At the r2SCAN meta-GGA level, CaSc2S4 (space group Pnma) shows a Sc 3d PDOS per atom integrated over occupied states of 1.6, a S 3p PDOS per atom integrated over occupied states of 5.0 and an occupied S 3p band centre relative to the VBM of -2.26 eV. According to r2SCAN+rVV10, Cs3Pb4Cl12 (space group #204) has a Cs 5p PDOS per atom integrated over occupied states of 6.0, a centroid of the occupied Cs 5p PDOS (EF = 0) of -7.07 eV, a Pb 6s PDOS per atom integrated over occupied states of 1.9, a centroid of the occupied Pb 6s PDOS (EF = 0) of -6.32 eV, a Pb 6p PDOS per atom integrated over occupied states of 1.3 and a Cl 3p PDOS per atom integrated over occupied states of 5.5. At the r2SCAN meta-GGA level, Sc4CoRh2Zn (space group #166) shows a Sc 3d PDOS per atom integrated over occupied states of 1.9, a centroid of the occupied Sc 3d PDOS (EF = 0) of -2.07 eV, a Co 3d PDOS per atom integrated over occupied states of 7.9, a centroid of the occupied Co 3d PDOS (EF = 0) of -1.92 eV, a Rh 4d PDOS per atom integrated over occupied states of 8.4 and a centroid of the occupied Rh 4d PDOS (EF = 0) of -2.77 eV. According to r2SCAN+rVV10, Ca2S (space group #166) has a S 3p PDOS per atom integrated over occupied states of 5.4 and a centroid of the occupied S 3p PDOS (EF = 0) of -4.47 eV. At the r2SCAN+rVV10 level, Sr8P5F (space group I-4) shows a P 3p PDOS per atom integrated over occupied states of 4.9, an occupied P 3p band centre relative to the VBM of -1.14 eV, a F 2p PDOS per atom integrated over occupied states of 5.8 and an occupied F 2p band centre relative to the VBM of -5.49 eV. According to r2SCAN+rVV10, InSb3 (space group #129) has an In 5s PDOS per atom integrated over occupied states of 1.3, a centroid of the occupied In 5s PDOS (EF = 0) of -5.26 eV, an In 5p PDOS per atom integrated over occupied states of 1.8, a Sb 5s PDOS per atom integrated over occupied states of 1.7, a centroid of the occupied Sb 5s PDOS (EF = 0) of -9.11 eV and a Sb 5p PDOS per atom integrated over occupied states of 3.2. According to r2SCAN meta-GGA, ScAl2Si (space group #139) has a Sc 3d PDOS per atom integrated over occupied states of 2.2, a centroid of the occupied Sc 3d PDOS (EF = 0) of -2.04 eV, an Al 3p PDOS per atom integrated over occupied states of 2.2, a centroid of the occupied Al 3p PDOS (EF = 0) of -3.68 eV, a Si 3p PDOS per atom integrated over occupied states of 2.7 and a centroid of the occupied Si 3p PDOS (EF = 0) of -3.35 eV. According to r2SCAN meta-GGA, Rh4SbAs3 (space group #6) has an As 4s PDOS per atom integrated over occupied states of 1.6, a centroid of the occupied As 4s PDOS (EF = 0) of -12.16 eV, an As 4p PDOS per atom integrated over occupied states of 3.3 and a centroid of the occupied As 4p PDOS (EF = 0) of -4.78 eV. According to r2SCAN+rVV10, SrLaSe2 (space group #123) has a La 5d PDOS per atom integrated over occupied states of 2.2, a La 4f PDOS per atom integrated over occupied states of 0.2, a centroid of the occupied La 4f PDOS (EF = 0) of -2.66 eV, a Se 4p PDOS per atom integrated over occupied states of 4.9 and a centroid of the occupied Se 4p PDOS (EF = 0) of -4.26 eV. According to r2SCAN+rVV10, C10H8Cl2MnN2 (space group #50) has a N 2p PDOS per atom integrated over occupied states of 3.4, an occupied N 2p band centre relative to the VBM of -5.23 eV, a H 1s PDOS per atom integrated over occupied states of 0.7, an occupied H 1s band centre relative to the VBM of -6.85 eV, a Mn 3d PDOS per atom integrated over occupied states of 5.2 and an occupied Mn 3d band centre relative to the VBM of -2.14 eV. According to r2SCAN meta-GGA, BaPdRuO6 (space group #149) has an O 2p PDOS per atom integrated over occupied states of 4.9 and a centroid of the occupied O 2p PDOS (EF = 0) of -3.41 eV. At the r2SCAN+U level, Mn2Am3Sb3O14 (space group R-3m) shows a Mn 3d PDOS per atom integrated over occupied states of 5.1, an occupied Mn 3d band centre relative to the VBM of -3.48 eV, an Am 6d PDOS per atom integrated over occupied states of 1.1, an occupied Am 6d band centre relative to the VBM of -4.92 eV, an Am 5f PDOS per atom integrated over occupied states of 6.2 and an occupied Am 5f band centre relative to the VBM of -0.89 eV.